DFT results

1. Ga3 Sn5 [Cmmm, #65]: DFT (r2SCAN) spectral reflectance R(λ) at 450 nm 87 %, spectral reflectance R(λ) at 550 nm 85 %, spectral reflectance R(λ) at 633 nm 83 %, spectral reflectance R(λ) at 650 nm 83 %
2. La2Au4ZnSi3 [P-4m2]: DFT (r2SCAN) spectral reflectance R(λ) at 450 nm 52 %, spectral reflectance R(λ) at 550 nm 51 %, spectral reflectance R(λ) at 633 nm 47 %, spectral reflectance R(λ) at 650 nm 47 %
3. La2 P1 Sr1 [R3̄m, #166]: r2SCAN+rVV10 spectral reflectance R(λ) at 450 nm 20 %, spectral reflectance R(λ) at 550 nm 28 %, spectral reflectance R(λ) at 633 nm 42 %, spectral reflectance R(λ) at 650 nm 45 %
4. Ge1 In1 Pt4 Sc2 [Amm2, #38]: DFT (r2SCAN) spectral reflectance R(λ) at 450 nm 44 %, spectral reflectance R(λ) at 550 nm 48 %, spectral reflectance R(λ) at 633 nm 51 %, spectral reflectance R(λ) at 650 nm 52 %